Simulation summary

hcp rhodium (space group P6$_{3}$/mmc, #194), (10$\bar{1}$1) surface, thickness t = 10.3 Å
functional: GGA-PBEsol
E$_{vac}$ − E$_{F}$: 5.22 eV
measured: Rh (phase not stated): work function 4.8 eV (value at 0 K, vacuum thermionic emission)

Fe$_{2}$AsCl, Te$_\text{Cl}$ defect in a sheet, 25% Te substitution
functional: GGA-PBE
electronic DOS in a window of about ±0.4 eV centered on the Fermi energy: 0.588 states/eV per atom
spin polarisation near the Fermi level: 7.93 %
net spin magnetisation per cell: 16.66 μB
largest local spin magnetic moment μ$_{spin}$: 2.288 μB

SnSi$_{2}$Ge$_{3}$ (space group P3m1, #156), Al$_\text{Si}$ defect (site 2 of 2), site fraction 1/8
functional: DFT-LDA
electronic DOS in a window of about ±0.4 eV centered on the Fermi energy: 0.116 states/eV per atom

CsLaCdN$_{2}$ (space group Cmc2$_{1}$, #36)
functional: GGA-PBEsol
lowest zone-center optical phonon frequency (negative if imaginary): 38.73 cm⁻¹

CaNiH3 (space group Pm-3m), Mg substituting for Ca, 1 in 8
functional: GGA-PBE
remark: doubtful
electronic DOS in a window of about ±0.4 eV centered on the Fermi energy: 0.175 states/eV per atom

A-type yttrium oxide (space group P$\bar{3}$m1, #164), (0001) surface, thickness t = 11.8 Å
functional: GGA-PBE
computed electronic band gap: 4.10 eV
measured: bulk Y2O3 (cubic, Ia-3): band gap 5.6 eV

TiNiSi (space group P4/nmm, #129), (001) surface, thickness t = 18.6 Å
functional: GGA-PBE
computed electronic band gap: 0.00 eV

Pb6ZnSnSe3Te5 (space group Amm2)
functional: AM05
E$_{form}$: -0.40 eV per atom